Computed values

Q: What does PBE give for yttrium tantalate (YTaO₄) in I4̄m2, no. 119 (remark: doubtful)?
A: The lowest ω_opt(Γ) (< 0 if imaginary) is -38.74 cm-1.

Task: estimate the PBEsol result for Pd₂Pt₃ in C2/m, no. 12.
Answer: lowest ω_opt(Γ) (< 0 if imaginary) 106.4 cm-1

Task: estimate the PET-MAD-S 1.6 (machine-learned potential) result for HgCd₂S₂Se in Cm, no. 8.
Answer: lowest ω_opt(Γ) (< 0 if imaginary) 28.05 cm-1

Q: What does PBEsol give for In₂CS in P3m1, no. 156?
A: The lowest ω_opt(Γ) (< 0 if imaginary) is 65.26 cm-1.

Task: estimate the r²SCAN result for ScNbC2 in R-3m.
Answer: lowest ω_opt(Γ) (< 0 if imaginary) 186.3 cm-1

Q: What does rev-vdW-DF2 give for Cr2Cl3Br3 in R3?
A: The lowest ω_opt(Γ) (< 0 if imaginary) is 83.50 cm-1.

Q: What does PET-OMat-S (machine-learned potential) give for Cu₃Ag₂Ni in C2/m, no. 12?
A: The lowest ω_opt(Γ) (< 0 if imaginary) is 88.27 cm-1.

Q: What does PBE give for Al₃Ga₂As₂Sb₃ in Cm, no. 8?
A: The lowest ω_opt(Γ) (< 0 if imaginary) is 51.30 cm-1.

Q: What does PET-OMAD-S (machine-learned potential) give for ordered Mg₀.₂Hg₀.₈S in R3m, no. 160?
A: The lowest ω_opt(Γ) (< 0 if imaginary) is 18.34 cm-1.

Q: What does PET-OMat-S (machine-learned potential) give for Al₃Ni₂Ru in Cmmm, no. 65?
A: The lowest ω_opt(Γ) (< 0 if imaginary) is 150.4 cm-1.

Task: estimate the PBE result for Ga2Al3P4As in R3m.
Answer: lowest ω_opt(Γ) (< 0 if imaginary) 59.67 cm-1

Task: estimate the MACE-MPA-0 (machine-learned potential) result for Ni₂TiSrSb₂ in R3m, no. 160.
Answer: lowest ω_opt(Γ) (< 0 if imaginary) 74.39 cm-1

Q: What does SevenNet-0 (machine-learned potential) give for NiPtV in Imm2, no. 44?
A: The lowest ω_opt(Γ) (< 0 if imaginary) is 106.6 cm-1.

Q: What does PBEsol+D3(BJ) give for RbLaF4 in R-3m?
A: The lowest ω_opt(Γ) (< 0 if imaginary) is 64.32 cm-1.

Q: What does SevenNet-0+D3(BJ) (machine-learned potential) give for Ca₄AsSbO in I4mm, no. 107?
A: The lowest ω_opt(Γ) (< 0 if imaginary) is 72.24 cm-1.

Task: estimate the PBEsol result for Zr₂HfN₃ in P3̄m1, no. 164.
Answer: lowest ω_opt(Γ) (< 0 if imaginary) 127.3 cm-1

Q: What does PBEsol give for WHfO₄ in P2₁, no. 4?
A: The lowest ω_opt(Γ) (< 0 if imaginary) is 114.2 cm-1.

Q: What does PET-MAD-S 1.6 (machine-learned potential) give for TaSiC₂ in R3m, no. 160?
A: The lowest ω_opt(Γ) (< 0 if imaginary) is 179.7 cm-1.

Task: estimate the SevenNet-l3i5 (machine-learned potential) result for VTiO₄ in I4̄m2, no. 119.
Answer: lowest ω_opt(Γ) (< 0 if imaginary) 19.80 cm-1

Q: What does SevenNet-0 (machine-learned potential) give for CuAuPtCo in Pmm2, no. 25?
A: The lowest ω_opt(Γ) (< 0 if imaginary) is 51.54 cm-1.

Q: What does PBEsol give for Ge₃C in P3m1, no. 156?
A: The lowest ω_opt(Γ) (< 0 if imaginary) is 63.05 cm-1.

Q: What does PET-MAD-S 1.6+D3(BJ) (machine-learned potential) give for MoPBr in P6₃mc, no. 186?
A: The lowest ω_opt(Γ) (< 0 if imaginary) is 26.38 cm-1.

Q: What does PBE give for BiYNa in I4/mmm, no. 139?
A: The lowest ω_opt(Γ) (< 0 if imaginary) is 45.11 cm-1.

Task: estimate the PET-OMAD-S (machine-learned potential) result for HfZr2CN2 in Imm2.
Answer: lowest ω_opt(Γ) (< 0 if imaginary) 155.4 cm-1

Task: estimate the PET-OMat-S (machine-learned potential) result for Al₂AgCo in P4/mmm, no. 123.
Answer: lowest ω_opt(Γ) (< 0 if imaginary) 81.31 cm-1

Task: estimate the EAM (force field) result for AlCoFe₂ in P4/mmm, no. 123 (remark: doubtful: it relaxed to a cell whose proportions differ from the given one's by over 8%).
Answer: lowest ω_opt(Γ) (< 0 if imaginary) 188.3 cm-1

Task: estimate the PBE result for ordered Mg₀.₅Zn₀.₅F₂ in P4̄2₁m, no. 113.
Answer: lowest ω_opt(Γ) (< 0 if imaginary) 84.64 cm-1

Task: estimate the PET-OMat-S (machine-learned potential) result for FeCoNi2 in Pmmm.
Answer: lowest ω_opt(Γ) (< 0 if imaginary) 138.4 cm-1

Q: What does MACE-MPA-0 (machine-learned potential) give for PdPtSi₂ in Pmc2₁, no. 26?
A: The lowest ω_opt(Γ) (< 0 if imaginary) is 45.61 cm-1.

Task: estimate the PBE result for ZrHfSr₂O₆ in I4/m, no. 87.
Answer: lowest ω_opt(Γ) (< 0 if imaginary) -84.22 cm-1

Task: estimate the PBEsol result for AlGa₂PAs₂ in Imm2, no. 44.
Answer: lowest ω_opt(Γ) (< 0 if imaginary) 75.56 cm-1

Q: What does PBEsol give for Pb₂SnSi₃Ge₆ in P31m, no. 157?
A: The lowest ω_opt(Γ) (< 0 if imaginary) is 37.94 cm-1.